The F_{i} defect in cubic gallium arsenide was studied in HSE, where its distance from the F atom to its nearest neighbour, As (charge +1) equals 1.90 Å and its distance from the F atom to its nearest neighbour, Ga (charge -1) equals 2.23 Å.
F on Se's site in As2Se3 (C2/m) (on the 4i site with 3 As neighbours at a mean 2.64 Å) was studied in r2SCAN+rVV10, where its distance from the F atom to its nearest neighbour, As (charge +1) equals 1.81 Å, its displacement of the F atom from the lattice site (charge +1) equals 0.85 Å, its distance from the F atom to its nearest neighbour, As (charge -1) equals 1.83 Å and its displacement of the F atom from the lattice site (charge -1) equals 1.03 Å.
Within DD-RSH-CAM, the F_{Te} defect in alpha-arsenic telluride (on the 4i site with 3 As neighbours at a mean 2.82 Å) is found to have a distance from the F atom to its nearest neighbour, As (charge +1) of 1.77 Å, a displacement of the F atom from the lattice site (charge +1) of 1.15 Å, a distance from the F atom to its nearest neighbour, As (charge -1) of 1.79 Å and a displacement of the F atom from the lattice site (charge -1) of 1.26 Å.